amorphous In-Ga oxide (In:Ga = 1:2), O atom (bonded to 1 In and 2 Ga at 1.86 to 2.21 Å), defect-free, quenched sample 7 by r²SCAN (remark: such values missed their lab check; a learned potential made the glass) -> ¹⁷O quadrupole coupling constant (C_Q) 4.03 MHz, electric field gradient asymmetry parameter 0.24
amorphous In-Ga-Zn oxide (In:Ga:Zn = 1:3:2), O atom (bonded to 2 Ga and 1 Zn; 2.70 Å from the defect) at an O vacancy (charge 0; the missing O was bonded to 1 In and 2 Ga; nearest metals Ga at 1.8 Å, In at 1.8 Å, Ga at 2.8 Å, Ga at 3.3 Å and Zn at 3.3 Å) by r²SCAN (remark: such values missed their lab check; a learned potential made the glass) -> ¹⁷O quadrupole coupling constant (C_Q) 5.60 MHz, electric field gradient asymmetry parameter 0.39
Ga$_{2}$O$_{3}$ (amorphous), O atom (bonded to 3 Ga; 3.63 Å from the defect) at an O vacancy (charge 0; the missing O was bonded to 3 Ga; nearest metals Ga at 1.4 Å, Ga at 1.6 Å, Ga at 2.3 Å, Ga at 3.1 Å and Ga at 3.6 Å) by LAK on r2SCAN geometries (remark: such values missed their lab check; a learned potential made the glass) -> ¹⁷O quadrupole coupling constant (C_Q) 4.35 MHz
non-crystalline In–Ga–Zn oxide with [In]:[Ga]:[Zn] = 1:4:1, O atom (bonded to 2 In and 1 Ga; 3.74 Å from the defect) at interstitial H (charge -1; as a hydroxyl; nearest metals Ga at 2.5 Å, Ga at 2.5 Å, Ga at 2.7 Å, Ga at 2.9 Å and Zn at 2.9 Å) by LAK on r2SCAN geometries (remark: such values missed their lab check; a learned potential made the glass; metals trap two of the electrons, and in HSE06 such forms are almost never as stable as charge +1; includes a lasting rearrangement of the glass) -> ¹⁷O quadrupole coupling constant (C_Q) 5.74 MHz